Calculated properties

Calculations on MnCaS2 [I41/amd] with PBE (remark: doubtful) yield a m_h* (harmonic average over directions) of 0.658 m0 and a largest single-site spin moment (m_max) of 4.282 Bohr magnetons. With PBE, we obtain for PdNiGe [Amm2] a volume of 13.9 Å^3/atom. Calculations on ScGa4InN6 [Cm] with GFN1-xTB (tight binding) (remark: without LO-TO splitting) yield a highest Γ-point phonon frequency of 563 cm⁻¹. With MACE-MPA-0 (machine-learned potential), we obtain for AgTi [Pm-3m] a bulk modulus of 102 GPa. Calculations on AlIn2Sb3 [Cm] (Cm ordering, 39% unlike pairs) with PET-OMat-S (machine-learned potential) yield an enthalpy of formation of -0.12 eV per atom. With PBE, we obtain for Ni5PtMn2 [Pmmm] a DOS within ~0.2 eV of E_F of 1.032 states/eV per atom, a spin polarisation of the electronic states near the Fermi level of 11.81 % and a largest single-site spin moment (m_max) of 3.220 Bohr magnetons. With LDA, we obtain for SnGe2S3 [Cm] (remark: doubtful: the gap is so narrow that the bands may be crossed or inverted) a computed min. direct gap of 0.117 eV. Calculations on KAsCO [R3m] with PBEsol yield a ρ of 2.140 g/cc, an average nearest-neighbour interatomic distance of 1.762 Å, an a-axis lattice constant of 4.915 Å and an average As-site bond length (first coordination sphere) of 1.724 Å. Calculations on PtBrCl [Cc] ((010)-plane biaxial strain: +1.5%) with LDA yield a m_h* (harmonic average over directions) of 1.662 m0. With PBEsol, we obtain for GaMnSe2I [P2/m] (remark: not the ground state) a ρ of 5.327 g/cc, an average nearest-neighbour interatomic distance of 2.569 Å, an a-axis lattice constant of 4.434 Å, a b of 3.718 Å, a lattice constant c of 7.889 Å and a lattice angle β of the conventional cell of 101.0 degrees. With GFN1-xTB (tight binding), we obtain for SiGe [P21/m] (+2.4% biaxial strain in the (001) plane) a strain energy E_s of 11.96 meV/atom and a mean biaxial stress (tension positive) of 3.334 GPa. Calculations on Ta4GeC3 [P-43m] (+1% [001] uniaxial strain) with LDA yield a DOS within ~0.2 eV of E_F of 0.363 states/eV per atom, a strain energy E_s of 0.710 meV/atom and a uniaxial stress σ (positive in tension) of 1.504 GPa.